Simulation summary

vdW-DF-cx run on InGeTe3 in P-31m finished: ΔE_f = -0.16 eV per atom
DFT (r2SCAN) run on La₃Ag₂Zn₂Si₄(110) in Immm finished: surface energy σ = 1.22 J m⁻²
Ziman's formula (on r2SCAN's electron-phonon coupling, with PBEsol's spin-orbit correction) run on Ta₂BC in Cmcm finished: r2SCAN phonon-limited temperature coefficient of resistivity α at room temperature with any correction for spin-orbit coupling = 0.394 % per K
hybrid DFT (HSE06) run on Pb₃ZrTi₂O₉ in Pmm2 finished: theoretical direct gap E_g^dir = 3.62 eV
DFT (r2SCAN) run on TiNi6Zn in P4/mmm finished: ρ = 8.64 g/cm^3, ΔE vs. competing phases = 5 meV per atom, crystal binding energy relative to isolated atoms = 4.53 eV per atom, electronic density of states at the Fermi level N(E_F) = 0.68 per eV per atom
a photodiode's simulation (drift-diffusion, with HSE06's gap and AMSET on r2SCAN's bands) run on Sr4CaO5 in R-3m, wavelength: 248, thickness: 2000, diameter: 50, bias: 3, gap: HSE06, bands: semilocal finished: PD bandwidth = 3.13 GHz, quantum efficiency at a wavelength of 248 nm = 100 %, bandwidth-efficiency product = 3.13 GHz, photodiode saturation current density = 483.2 A/cm²
DFT (r2SCAN) run on Hg₂CdZnS₄ in I4̄2m finished: volume per atom = 24.1 Å^3/atom
DFT (r2SCAN) run on Ta2Nb3Mo2 in R-3m finished: ΔE_f = -0.10 eV per atom
DFT (r2SCAN) run on Sr₂Au₁₅Sn₂ in R3̄m finished: ρ = 14.29 g/cm^3, ΔE vs. competing phases = 25 meV per atom, crystal binding energy relative to isolated atoms = 3.51 eV per atom, electronic density of states at the Fermi level N(E_F) = 0.29 per eV per atom
hybrid DFT (HSE06) run on BeAl₂SiN₄ in Pc finished: total magnetic moment per atom = 0.00 Bohr magnetons per atom
r2SCAN+rVV10 run on monoclinic double perovskite Sr₂YNbO₆ finished: total magnetic moment per atom = 0.00 Bohr magnetons per atom
DFT (r2SCAN) run on CuCdAlS3 in Cm, (51-2) surface finished: surface energy σ = 0.56 J m⁻²